Computed values

compound, case, functional, remark, result
Al + Ag system (two neutral atoms in free space), "lowest electronic state found, relative to the separate atoms", scalar-relativistic r2SCAN, not checked against measurements, interaction energy (1.8 Å apart) 1.054 eV; interaction energy (2 Å apart) -0.974 eV; interaction energy (2.2 Å apart) -1.817 eV
amorphous HfO2 with 6.7 OH per nm², "reaction OH* + imidazole → N2C3H3* + H2O, 1.19 nm² cell", rev-vdW-DF2//r2SCAN+rVV10, not checked against measurements; one patch of a glass that a learned potential made; other bonds change too, reaction energy (from the separated reactants to the separated products) 1.11 eV; desorption energy of the gaseous product 1.79 eV